Calculated properties

MgSc2Pd3 (#164); vdW-DF3-opt1; density of states within about 0.4 eV of the Fermi level 0.585 states/eV per atom
Sr2Pd4CuGe3 (P-4m2), neutral Pd vacancy (site 2 of 3), 30-atom cell; r2SCAN; density of states within about 0.4 eV of the Fermi level 0.499 states/eV per atom
Au2PdSn (I-4m2), Ag substituting for Pd, 1 in 8; vdW-DF2 (remark: doubtful); density of states within about 0.4 eV of the Fermi level 0.432 states/eV per atom
Y6CoCu5 (#12); HSE06; density of states within about 0.4 eV of the Fermi level 0.555 states/eV per atom
Mg3AgCu2 (#123), neutral point defect C_i, simulation box of 24 atoms; optB88-vdW; density of states within about 0.4 eV of the Fermi level 0.296 states/eV per atom
Au5Ag (#123), neutral point defect V_Ag, simulation box of 24 atoms; HSE06; density of states within about 0.4 eV of the Fermi level 0.248 states/eV per atom
HfZrSe2Te2 (#156), point defect Nb_Zr (site 1 of 2), 1 in every 6 substituted; r²SCAN+D3(BJ); density of states within about 0.4 eV of the Fermi level 0.295 states/eV per atom
Ni7Si (#225), neutral point defect C_i, simulation box of 32 atoms; r²SCAN+rVV10; density of states within about 0.4 eV of the Fermi level 0.899 states/eV per atom; spin polarisation near the Fermi level -53.27 %; largest spin moment on one atom 0.843 μB
Ag3Cu4 (#107); LDA; density of states within about 0.4 eV of the Fermi level 0.293 states/eV per atom
NbRu4CuAl4 (#38), neutral point defect Al_Ru (next to 4 Al, 4 Nb and 6 Ru), simulation box of 40 atoms; r²SCAN+SOC; density of states within about 0.4 eV of the Fermi level 0.333 states/eV per atom
SrCa2Au (P4mm); LDA; density of states within about 0.4 eV of the Fermi level 0.836 states/eV per atom
TaNbC (#156); optPBE-vdW; density of states within about 0.4 eV of the Fermi level 0.363 states/eV per atom
Au7CdInGa2 (#5); r2SCAN (remark: doubtful: it relaxed to a cell whose proportions differ from the given one's by over 8%); density of states within about 0.4 eV of the Fermi level 0.308 states/eV per atom; highest zone-centre vibration of the computed cell 182.1 cm⁻¹; energy of mixing from Au7In2Ga2 and Au7Cd2Ga2 in the C2/m structure 5.560 meV/atom
Mg4La2PtCu (#38); HSE06; density of states within about 0.4 eV of the Fermi level 0.460 states/eV per atom
ZnAl3 (#12), point defect In_Zn, 1 in every 9 substituted; r2SCAN; density of states within about 0.4 eV of the Fermi level 0.346 states/eV per atom
Hf10Ga6N (P-31m); PBEsol; density of states within about 0.4 eV of the Fermi level 0.678 states/eV per atom; shear modulus (Hill average) 71.36 GPa; Young's modulus (Hill average) 182.4 GPa; elastic constant C11 251.6 GPa; elastic constant C12 111.6 GPa; elastic constant C13 80.43 GPa
NbO-type MoN, point defect O_N, 1 in every 12 substituted; MS-B86bl; density of states within about 0.4 eV of the Fermi level 0.371 states/eV per atom
MnFe5CoNi5 (P4mm), Cr substituting for Fe (site 4 of 5), 20% Cr; r2SCAN; density of states within about 0.4 eV of the Fermi level 0.722 states/eV per atom; spin polarisation near the Fermi level -35.95 %; net spin moment of the cell 20.18 μB; largest spin moment on one atom 3.616 μB
WCrO4 (Cmmm), Mo substituting for W, 1 in 4; r2SCAN (remark: not the ground state; doubtful: the cells may differ in a second way, such as a distortion that only some of them made, so their differences needn't come from the stated change); density of states within about 0.4 eV of the Fermi level 0.158 states/eV per atom; spin polarisation near the Fermi level 52.06 %; net spin moment of the cell 14 μB
TiCo2Ni (#123), neutral point defect V_Ni, simulation box of 32 atoms; r²SCAN+rVV10 (remark: doubtful); density of states within about 0.4 eV of the Fermi level 0.509 states/eV per atom; spin polarisation near the Fermi level -77.55 %; net spin moment of the cell 14.24 μB; largest spin moment on one atom 1.396 μB
delta′-Ti2N (#141), point defect Sb_Ti, 1 in every 20 substituted; PBEsol; density of states within about 0.4 eV of the Fermi level 0.572 states/eV per atom
PtNi12Sb3 (P4/mmm), Zn substituting for Ni (site 5 of 5), 8.33% Zn; optB86b-vdW; density of states within about 0.4 eV of the Fermi level 1.085 states/eV per atom
Mg2PtPd (Cmmm), neutral Pd-on-Pt antisite, 32-atom cell; TASK; density of states within about 0.4 eV of the Fermi level 0.222 states/eV per atom
Pd5Se8 (#119), neutral point defect Pd_Se (3-fold site), simulation box of 26 atoms; r2SCAN; density of states within about 0.4 eV of the Fermi level 0.434 states/eV per atom
Sc2Rh4ZnSn (R-3m), Li substituting for Zn, 1 in 4; PBEsol; density of states within about 0.4 eV of the Fermi level 0.238 states/eV per atom
Ca4Ti4O11 (Pm), neutral Ti vacancy (5-fold site), 38-atom cell; PBEsol; density of states within about 0.4 eV of the Fermi level 0.000 states/eV per atom; net spin moment of the cell 0.000 μB; largest spin moment on one atom 0.000 μB
ZrAuGe2 (#12), neutral point defect Au_i, simulation box of 32 atoms; r2SCAN; density of states within about 0.4 eV of the Fermi level 0.373 states/eV per atom
MoSiC2 (#160), neutral point defect C_Mo, simulation box of 28 atoms; r2SCAN (remark: doubtful: the average over energy may be far from the value at the Fermi level itself, and can even change the other way); density of states within about 0.4 eV of the Fermi level 0.391 states/eV per atom
Rh3Cu2Ag2 (#63); LDA; density of states within about 0.4 eV of the Fermi level 0.981 states/eV per atom; largest spin moment on one atom 0.000 μB
Ba2Mg3In4Al (#115), point defect Cd_In (site 3 of 3), 1 in every 16 substituted; r2SCAN; density of states within about 0.4 eV of the Fermi level 0.424 states/eV per atom
Rh4CuAl3 (#47), point defect Pt_Rh (next to 8 Al and 6 Rh), 1 in every 16 substituted; PBEsol; density of states within about 0.4 eV of the Fermi level 0.381 states/eV per atom
ScPdAuZn (#216), neutral point defect Au_Pd, simulation box of 32 atoms; HSE06; density of states within about 0.4 eV of the Fermi level 0.382 states/eV per atom